First-principles data

compound & space group & system & functional & computed VBM–CBM gap [eV] & measured \\
\hline
PdPtGe2 & Pmm2, no. 25 & on the lattice of PdNiGe2 & DFT-PBEsol & 0.00 & - \\
PbHCl & P6_3/mmc, no. 194 & - & DFT-PBEsol & 0.00 & - \\
ilmenite NaNbO3 & - & -1% uniaxial strain along [11-20] & DFT-PBE & 4.06 & unstrained NaNbO3 (Pbcm): band gap 3.4 eV (approximate typical value) \\
orthorhombic ZnGeN2 & Pna2_1, no. 33 & - & PBE+D3(BJ) & 1.85 & band gap 3.2 eV \\